Computed values

In2Al5As7 (space group I-4m2)
functional: r2SCAN
lowest zone-center optical phonon frequency (negative if imaginary): 45.37 cm^-1
mean κ_lat (T = 300 K): 22.01 W/m·K
lattice thermal conductivity perpendicular to the c axis at room temperature: 27.77 W/m·K
κ_l,avg (300 K, no isotope scattering): 22.04 W/m·K

KZrF₅ (space group Immm, No. 71)
functional: PBEsol
lowest zone-center optical phonon frequency (negative if imaginary): 34.61 cm^-1
mean electronic dielectric constant ε_∞: 1.936
zero-frequency electronic refractive index (directional average): 1.391

CaAl2S4 (space group P-42m)
functional: PBEsol
lowest zone-center optical phonon frequency (negative if imaginary): 93.53 cm^-1
mean electronic dielectric constant ε_∞: 4.358
zero-frequency electronic refractive index (directional average): 2.088
birefringence n_∥ − n_⊥ relative to the optic axis: -0.069

ordered Ge₀.₅Si₀.₅C (space group P6̄m2, No. 187), ε_[112̄0] = +1%, uniaxial
functional: r2SCAN+D3(BJ)
lowest zone-center optical phonon frequency (negative if imaginary): 48.51 cm^-1

ilmenite-type MnIrO₃
functional: r2SCAN
remark: not the ground state
lowest zone-center optical phonon frequency (negative if imaginary): 153.5 cm^-1

Te2O3F2 (space group P-1), +2% biaxial strain in the (001) plane, other dimensions held
functional: PET-MAD-S 1.6+D3(BJ) (machine-learned potential)
lowest zone-center optical phonon frequency (negative if imaginary): 74.08 cm^-1

RbLiZnF6 (space group P312)
functional: PBEsol
remark: doubtful: a missing or small moment may come from starting with too little spin, or none
lowest zone-center optical phonon frequency (negative if imaginary): 62.40 cm^-1

Cu₂Hg₂Sc₂TeS₅ (space group P1, No. 1)
functional: PET-OMAD-S (machine-learned potential)
lowest zone-center optical phonon frequency (negative if imaginary): 25.57 cm^-1